Computed values

Within DD-PBE0 on HSE06 geometries, a defect pair of the N self-interstitial and Al incorporated on the Ga sublattice (N(i)–Al(Ga)) in alpha-GaN (charge 0, spin 1/2, about C1 symmetry, nucleus: Ga with 4 N at 1.89 to 1.94 Å, 2.78 Å from the atom with the most spin) is found to have a quadrupole coupling eQVzz/h of ⁶⁹Ga of 14.7 MHz and a net spin on the atom (in its Voronoi cell) of 0.019 electrons.
Within PBEsol on HSE06 geometries, a Ga-site vacancy (V(Ga)) in beta-Ga2O3 (space group C2/m) (charge +1, spin 1, on the Ga site with 4 O at a mean 1.84 Å, about C1 symmetry, nucleus: Ga with 5 O at 1.88 to 2.05 Å, part of the defect, 3.5 Å from the atom with the most spin) (remark: a lower, rearranged state exists; the state is in doubt) is found to have a quadrupole coupling eQVzz/h of ⁶⁹Ga of -25.0 MHz and a net spin on the atom (in its Voronoi cell) of -0.002 electrons.
Within DD-PBE0 on HSE06 geometries, vanadium incorporated on the Ga sublattice in monoclinic Ga1 In1 O4 Zn1 (space group P2/m) (Ga and Zn ordered in rows, charge +1, spin 1/2, about Cs symmetry, nucleus: Ga with 4 O at 1.85 to 1.87 Å, 3.23 Å from the atom with the most spin) is found to have a quadrupole coupling eQVzz/h of ⁶⁹Ga of 6.67 MHz and a net spin on the atom (in its Voronoi cell) of 0.000 electrons.